{"compound": "aragonite-type NdBO₃", "system": "3 GPa", "method": "HSEsol", "calculated energy gap [eV]": 5.5}
{"compound": "Al₃GaSb₂As₂", "space_group": "Fmm2", "method": "PBEsol", "remark": "doubtful", "effective mass of electrons [m_e]": 0.14}
{"compound": "SnGe₄Te₅", "space_group": "I4/mmm", "system": "6 GPa", "method": "PET-OMat-S (machine-learned potential)", "V/N [Å³/atom]": 25}
{"compound": "WNbO₄", "space_group": "Cmmm", "system": "same cell size and shape as WVO₄", "method": "PBEsol", "density of states within about 0.2 eV of the Fermi energy [states/eV per atom]": 0.502}
{"compound": "Sc₂AlN₃", "space_group": "C2/m", "method": "revPBE", "hole conductivity effective mass (directional harmonic mean) [m_e]": 0.420}
{"compound": "rutile HfO₂", "method": "SevenNet-l3i5+D3(BJ) (machine-learned potential)", "energy relative to the P21/c phase [meV/atom]": 39.62}
{"compound": "Nb₂CP", "space_group": "Pmc2₁", "system": "4.5 GPa", "method": "LDA", "calculated energy gap [eV]": 0.0}
{"compound": "GaN", "method": "PBEsol", "ε_s": 10, "measured": "static permittivity 8.9 (wurtzite, 298 K)"}
{"compound": "LiBiO₃", "space_group": "R3̄", "method": "PBEsol", "hole conductivity effective mass (directional harmonic mean) [m_e]": 2.826, "isotropic shear modulus μ (Hill approximation) [GPa]": 19.19, "Young's modulus (Voigt–Reuss–Hill average) [GPa]": 52.35, "C11 [GPa]": 166.2, "C12 [GPa]": 79.33}
{"compound": "SnSi₄C₅", "space_group": "I4̄", "system": "12 GPa", "method": "PBE0@PBE", "calculated min. direct gap [eV]": 3.655}
{"compound": "Hf₃Ge₃N₈", "space_group": "R3̄m", "method": "PBE", "V/N [Å³/atom]": 12}
{"compound": "HfZrTaN₃", "space_group": "P2₁/m", "method": "PET-OMat-S (machine-learned potential)", "bulk modulus B [GPa]": 267}
{"compound": "MnCoSb₂As₂", "space_group": "Pm", "method": "MACE-MPA-0 (machine-learned potential)", "lowest ω_opt(Γ) (< 0 if imaginary) [cm-1]": 93.55}
{"compound": "Mg₂HfSiO₆", "space_group": "Cc", "method": "AM05", "remark": "doubtful: it includes the strain energy of another functional's geometry", "enthalpy of formation [eV/atom]": -2.9}
{"compound": "WMoN₂", "space_group": "Pmc2₁", "system": "(100) in-plane biaxial strain of -3%", "method": "LAK", "density of states within about 0.2 eV of the Fermi energy [states/eV per atom]": 0.318}
{"compound": "Al4NPSb2", "space_group": "R3m", "method": "PBEsol", "density of states within about 0.2 eV of the Fermi energy [states/eV per atom]": 0.229}